[PBEsol on HSE06 geometries] GaN, substitutional S impurity at the N site neighboring a substitutional Li impurity at the Ga site, charge 0, spin 1/2, about Cs symmetry, nucleus: Ga with 4 N at 1.94 to 1.95 Å, 3.52 Å from the atom with the most spin (remark: the isotropic part lacks core polarization): A_iso(⁶⁹Ga) = -13.3 MHz, Ga-69 dipolar hyperfine constant A_dip (A∥ = A_iso + 2A_dip) = 0.53 MHz
[rev-vdW-DF2] single S-for-Si substitution in the surface plane of TiSi(210) with mixed Si/Ti termination, axes b < c < a (remark: this method missed its lab check on pure metals): substitution energy of S for Si (S referenced to gas-phase H2S minus H2, Si to solid Si) = -1.65 eV, seg. energy (ref. like site at depth 5.0 Å, negative favors this site) = -1.61 eV
[r²SCAN+rVV10] Al2SiO5 (amorphous), reaction Si-O + H2 → Si-H + H-O of one molecule with one Si-O bond, at one 1.62 Å bond picked as typical, with the attacked Si bonded to 5 O, and the leaving O to 1 Si and 2 Al at angles of 93° and 132° to the bond (remark: a learned potential made the glass; the attacked bond doesn't fully break): computed band gap Eg at Γ for the transition structure = 4.41 eV, computed supercell band gap at Γ in the product state = 4.16 eV
[r²SCAN+rVV10] Ir(111) with fcc-site O at one-quarter-monolayer coverage in a (2×2) arrangement, band of the rock of CH2 bonded to two C (mixed with the twist of CH2 bonded to C and Ir; bend of CH bonded to two C and Ru; the higher in wavenumber of 2 such; one mode per cell) at the reacting site after the step Ru(EtCp)2 → C14H17Ru* + H* (Ru(EtCp)2 dissociates at a C-H bond of an ethyl's CH3), 1.0 nm² cell (remark: such values missed their lab check in r2SCAN+rVV10; the product may have lower forms): harmonic vibrational wavenumber ν̃ = 857 1/cm, ω_harm (D in place of H) = 657 1/cm
[rev-vdW-DF2] Rh(acac)(CO)2 adsorbed on Rh(100), acac: acetylacetonate: length of the Rh–C bond in the adsorbed state = 2.03 Å
[HSE06] GaP, substitutional S impurity at the P site neighboring a substitutional N impurity at the P site, charge 0, spin 1/2, about Cs symmetry, nucleus: Ga with 1 N at 2.05 Å, 2 P at 2.43 to 2.44 Å and 1 S at 2.59 Å, with the most spin (remark: this charge is never the stable one; the isotropic part lacks core polarization): smallest-magnitude principal value of the ⁶⁹Ga hyperfine tensor = 2195 MHz, intermediate-magnitude principal value of the ⁶⁹Ga hyperfine tensor = 2207 MHz, gallium-69 hyperfine parameter along the principal axis of strongest coupling = 2254 MHz
[HSE06] O vacancy with 2 N in place of 2 O beside it near the interface of orthorhombic HfO2(100) on amorphous SiO2, 0.7 Å into the orthorhombic HfO2 from interface 1 (remark: one site in one model; involves a charge at which two N have bonded as N2 or its anion; this method missed its lab check): isotropic hyperfine coupling constant A_iso of the 14N nucleus with the most spin density, charge state +5 = 36.7 MHz
[ωB97M-V/SMD//B3LYP-D4 with no outer waters] aqueous [Pb(C10H12N2O8)]²⁻, roughly trigonal prismatic, singlet, ligand bound by 2 amine N and 4 carboxyl O; ligand, in any protonation state: ethylenediaminetetraacetate: Pb partial atomic charge (IAO) = 1.11 e, intrinsic atomic orbital charge on the ethylenediaminetetraacetate ligand = -3.11 e